DFT results

rev-vdW-DF2 run on BH2OC(CH3)(CHC(CH3)(O)) adsorbed on Mo(110) finished: longest O-C bond length in the adsorbate = 1.43 angstrom, longest C-C bond length in the adsorbate = 1.52 angstrom
r²SCAN+rVV10 run on AlN(0001), with NH2 on three in four of the top Al atoms and NH3 on the rest, reaction N-H* + MoCp2H2 → N-MoH2(C5H5)* + CpH (MoCp2H2 = bis(cyclopentadienyl)dihydridomolybdenum), 1.00 nm² cell (remark: the polar slab has an unscreened field) finished: H–C separation at the saddle point for the bond that forms = 1.12 angstrom, Mo–N separation at the saddle point for the bond that forms = 3.47 angstrom, N–H separation at the saddle point for the bond that breaks = 2.80 angstrom, smallest of the 5 scissile molybdenum–carbon bond distances at the transition state = 2.27 angstrom, longest of the 5 scissile Mo–C bond lengths in the TS geometry = 2.48 angstrom, TS imaginary frequency (lower bound) = 120 cm^-1
rev-vdW-DF2 run on Co(CH2CHCH)(CO)3 adsorbed on CoAl(110) exposing both Al and Co atoms (remark: the program warned about an electronic state; some starts fell apart, so it may be short-lived) finished: shortest Co–Al bond length between adsorbate and surface = 2.35 angstrom, shortest bond from adsorbate Co to surface Co = 2.52 angstrom, shortest C–Al bond length between adsorbate and surface = 2.04 angstrom, shortest C–Co bond length between adsorbate and surface = 1.86 angstrom, longest Co-C bond length in the adsorbate = 2.26 angstrom, intra-adsorbate C–C bond length = 1.45 angstrom
r²SCAN-D4/SMD//B3LYP-D4 with no outer waters and a literature proton hydration energy run on the aqueous equilibrium [TiO(H2O)5]²⁺ + Cl⁻ + H⁺ ⇌ [TiCl(OH)(H2O)4]²⁺ + H2O (remark: not checked against measurements, and ωB97M-V/SMD's mean absolute error on binding constants is 8.1 log units) finished: base-10 logarithm of the equilibrium constant at 25 °C = 1.0
B2GP-PLYP-D3(BJ)//ωB97X-D3(BJ) run on the gas-phase dissociative ionization e⁻ + AlCl3(thf) → AlCl3 + THF⁺ + 2 e⁻, thf: tetrahydrofuran (remark: not checked against measurements) finished: thermochemical threshold at 0 K = 10.97 eV
PBEsol ΔSCF on r²SCAN+rVV10 geometries run on low-cristobalite SiO2 (101) facet terminated by single silanols at 4.9/nm², C atom (in C10H18HfNO; bonded to 3 H and N; one of 2 alike) of the adsorbed product of the step O-Hf(C5H5)(NMe2)2* + iPrOH → O-Hf(C5H5)(NMe2)(OiPr)* + HNMe2 (earlier: HfCp(NMe2)3 binds at O-H and loses NMe2 as HNMe2), coverage 0.61 per nm² (remark: its lab check passed, but had no case like this; the product may have lower forms) finished: C 1s BE (vs. E_vac of the adsorbate-free surface, one-point calibration to experiment) = 290.81 eV
PBEsol run on nickel monosilicide (space group Pmmn), with the a axis shorter than b (remark: not checked against measurements) finished: product of bulk resistivity and electron mean free path for current along a, with constant mean free path = 13.9 ×10⁻¹⁶ Ω m², ρλ along the b axis at constant λ = 15.4 ×10⁻¹⁶ Ω m², ρλ along the c axis at constant λ = 10.7 ×10⁻¹⁶ Ω m², product of bulk resistivity and electron mean free path, averaged over current directions, with constant mean free path = 13.0 ×10⁻¹⁶ Ω m²
PBEsol ΔSCF on r²SCAN geometries run on amorphous HfO2 film with TiN(001) top and bottom electrodes and 5.2 × 10¹⁴ cm⁻² of extra oxygen, Hf atom (bonded to 6 O at 1.95 to 2.20 Å; bonded to the added O; 3.9 Å into the amorphous HfO2 from the electrode's outer plane) at interstitial O (4.3 Å into the amorphous HfO2 from the electrode's outer plane) in a stack (remark: atoms' shifts narrowly missed their lab check; one small model of the interface; the stack has a lower, rebuilt form; includes a wider rearrangement of the stack; atoms move off their sites; the shift's zero is unsure by a few tenths of an eV; the frozen core made Hf's shifts 21% too large in test molecules) finished: EB(Hf 4f) − ⟨EB⟩(Hf 4f in defect-free amorphous HfO2, 3–5.5 Å from the metal) = -0.24 eV, initial-state term of ΔEB(Hf 4f) relative to the mean EB at 3–5.5 Å from the metal in defect-free amorphous HfO2 = -0.29 eV, core-hole screening contribution to the Hf 4f binding energy shift, referenced to the average over sites 3–5.5 Å from the metal in defect-free a-HfO2 = 0.05 eV
r²SCAN+rVV10 run on (Zn, Ti)-codoped w-AlN with Zn on 25% and Ti on 25% of cation sites, stress-free, one quasi-random Al24Zn12Ti12N48 cell finished: longitudinal acoustic velocity along c (open circuit) = 8.35 km/s
HSE06 on r²SCAN geometries run on crystalline germanium (Fd-3m) doped to 1.4×10²¹ cm⁻³ with substitutional thallium (3.12 atomic percent), periodic array of neutral dopants, at the undoped r2SCAN lattice, no spin-orbit coupling, conduction band edge taken at L (remark: not checked against measurements) finished: v_doped/v_undoped (band velocity at the Fermi surface, supercell folding corrected) = 1.02, spectral weight retained by the unfolded band at EF = 75 %, fraction of the band's weight on thallium at the Fermi surface = 8.1 %, projected weight of the undoped band on the atom to be replaced, at the Fermi surface = 3.1 %
r²SCAN+rVV10 run on adsorbed HCOOH on a fluorinated α-Al2O3 (0001) surface carrying 15.3 bridging F atoms per nm², coverage 0.73 per nm², intact finished: net charge of the adsorbed species by Bader partitioning = 0.01 e, vacuum level shift upon adsorption = -0.07 eV
r2SCAN run on amorphous Ga-Zn oxide (Ga:Zn = 2:1), Zn atom (bonded to 4 O; 2.76 Å from the defect) at an O vacancy (charge 0; the missing O was bonded to 1 Ga and 2 Zn; nearest metals Zn at 1.3 Å, Ga at 1.8 Å, Zn at 2.8 Å, Ga at 3.0 Å and Zn at 3.1 Å) (remark: such values missed their lab check; a learned potential made the glass; includes a lasting rearrangement of the glass) finished: ⁶⁷Zn NMR quadrupolar coupling parameter C_Q = -33.1 MHz, electric field gradient asymmetry parameter = 0.60
optB86b-vdW on r²SCAN geometries run on iridium (space group Fm-3m), vacancy-mediated migration of Ru, on Ir's site, paired with a vacancy of Ir (remark: the same calculation in r2SCAN missed its lab check on differences between solutes) finished: activation energy for diffusion including vacancy formation, thermal equilibrium vacancies = 4.51 eV, activation energy for diffusion with a frozen-in vacancy concentration = 2.76 eV
rev-vdW-DF2//r²SCAN+rVV10 run on amorphous HfO2 (6.7 F nm⁻²), reaction Hf* + 4 F* + C2H6(g) → Hf vacancy + HfF3(C2H5)(g) + HF(g) at a top Hf atom (originally bonded to 5 F and 1 O), 1.19 nm² cell (remark: r2SCAN+rVV10 missed its lab check on which materials etch; one patch of a glass that a learned potential made; the surface is metastable, as it has a lower form) finished: overall reaction energy per atom removed = 5.68 eV
r²SCAN-D4/SMD//B3LYP-D4 run on Mo–O bond cleavage in MoO2(OH)-OMoO2OH (a cluster model of MoO3) by HF together with H3O⁺ in aqueous solution, 3 further explicit waters, etchant at 1 mol/L, its parts already together, a path on which the metal first binds the new group (remark: this method missed its lab check; in ωB97M-V/SMD it lies below a neighboring minimum, so is no barrier from that side; includes the metal's uptake of water; the metal may hold too few waters; forms with a further bridge, which can be much lower, were left out) finished: ΔG‡(TS1) vs. separated reactants (Mo–F formation + H transfer, 25 °C) = 21.7 kJ mol⁻¹, TS3 free energy vs. free reactants (Mo-O bond rupture, 25 °C) = 27.1 kJ mol⁻¹
r²SCAN-D4//ωB97X-D3(BJ) run on e + GeH2(OH) → H + GeH(OH)+ + 2e (dissociative ionization, gas phase) (remark: not checked against measurements) finished: thermochemical threshold at 0 K = 10.83 eV
r²SCAN-D4//ωB97X-D3(BJ) run on gas-phase reaction MoCp2 + Si(NH2)4 → MoH(NHSi(NH2)3)Cp2, second reactant: a molecular model of an amino group; surface modeled: silicon nitride (remark: not checked against measurements) finished: ΔH_rxn at 298 K = -68.8 kJ mol⁻¹
HSE06 (relaxed in HSE06) run on O interstitial in amorphous InGaZnO4 (cooling rate 3 K/ps), at a site where it rests at charge 0 as a peroxide ion, with O bonded to Ga at 1.89 Å, Zn at 2.01 Å, Ga at 2.27 Å, and O bonded to Ga at 1.96 Å, Zn at 2.26 Å (remark: a learned potential made the glass; not checked against measurements, and a related check on crystals missed; one site in one model) finished: (-1/0) CTL below the CBM = 1.03 eV, (-2/-1) CTL below the CBM = 0.97 eV, (-2/0) CTL above the VBM = 1.66 eV, (-1/0) CTL above the VBM = 1.64 eV, (-2/-1) CTL above the VBM = 1.69 eV
r²SCAN+rVV10+SOC run on hydrogen ad-atom on a free-standing SnO sheet one layer thick (remark: such values missed their lab check) finished: (-1/+1) CTL above the VBM = 1.77 eV, (-1/+1) CTL below the CBM = 1.64 eV, absolute (+1/-1) transition level (vacuum level = 0) = -4.09 eV
r²SCAN on r²SCAN+rVV10 geometries run on amorphous Si40O40N18C10H14 cell representing SiOCN with 11 at.% H, reaction Si-C + H2O → Si-OH + H-C of one molecule with one Si-C bond, at one 1.98 Å bond picked for a low transition state, with the attacked Si bonded to 3 O and 1 C, and the leaving C to 2 H and 2 Si at angles of 101°, 102° and 140° to the bond (remark: the same calculation in r2SCAN+rVV10 missed its lab check on reaction energies; the glass is a bond-switching model) finished: product-state energy with the free molecule plus empty glass as the zero of energy (negative = more stable) = -2.96 eV
rev-vdW-DF2 run on pristine (111) face of Cu2O, ordered monolayer of the thiol C11H24OS (R-SH → RS* + H*, R = 11-hydroxyundecyl, H* on a surface anion), 4.84 molecules per nm², 3 per cell (remark: this kind of calculation missed its lab check; a non-stoichiometric surface may be more stable; the molecules pull a cation off the surface, and may etch it) finished: adlayer thickness from the outermost atom of the uncoated surface to that of the adsorbates, disregarding hydrogen = 14.6 angstrom
ωB97M-V//ωB97X-D3(BJ) run on the gas-phase dissociative ionization e⁻ + PHBr → PBr + H⁺ + 2 e⁻ (remark: not checked against measurements) finished: thermochemical threshold at 0 K = 16.54 eV
r2SCAN run on Si3Ge (P-4m2) with P on 2.08% of the Si sites (7.5×10²⁰ cm⁻³), ordered alloy, periodic array of neutral dopants, site beside 4 Si, at the undoped r2SCAN lattice, site symmetry -42m, no spin-orbit coupling (remark: the same calculation in HSE06 missed its lab check; another form is close in energy, and other methods may prefer it; the sampled k-points may miss some valleys) finished: EF − E_VBM = 0.943 eV, electron optical effective mass = 0.456 m_e, unscreened plasma energy ħω_p = 1.51 eV
PBEsol run on B3-type AlN with Cr at 33.3% cation-site occupancy, stress-free, one quasi-random Al32Cr16N48 cell (remark: not checked against measurements; a structure has almost no gap, so the k-mesh may be too coarse; an electronic state is unsure) finished: energy difference from the wurtzite phase, E − E_wurtzite = -36.0 meV per formula unit